HfO₂(1̄11) (monoclinic, clean surface), Co atom (in C12H10Co2O6; bonded to 6 C and Co) of reacted dicobalt hexacarbonyl tert-butylacetylene (rearranged), surface coverage 0.76 nm⁻²; HSE06 ΔSCF on r2SCAN+rVV10 geometries (remark: its lab check passed, but had no case like this; its calibration, in a metal, may not carry over; other products may be lower; less sure, as electrons probably drifted into a level that the hole pulls down; less sure for a transition metal in a compound); Co 2p3/2 core ionization energy (relative to the vacuum level of the surface with no adsorbate, calibrated using one experimental peak): 786.53 eV